4H-SiC (space group P6₃mc), complex of Ge at the Si position and vanadium at the Si position, 4H polytype, charge 0, spin 1/2, on the hexagonal site of Si and the quasi-cubic site of Si, about Cs symmetry, nucleus: Si with 4 C at 1.87 to 1.89 Å, 3.05 Å from the atom with the most spin, mean of 2 alike by DD-PBE0 on HSE06 geometries → spin-up minus spin-down electron count in the atom's Voronoi cell 0.008 electrons
a-In-Zn-O (cation ratio In:Zn = 1:1), O atom (bonded to 2 In and 2 Zn; 3.95 Å from the defect) at interstitial H (charge +1; as a hydroxyl; nearest metals In at 2.6 Å, In at 2.7 Å, In at 2.8 Å, Zn at 3.0 Å and In at 3.1 Å) by LAK on r2SCAN geometries (remark: such values missed their lab check; a learned potential made the glass) → C_Q (e²qQ/h) of ¹⁷O -1.89 MHz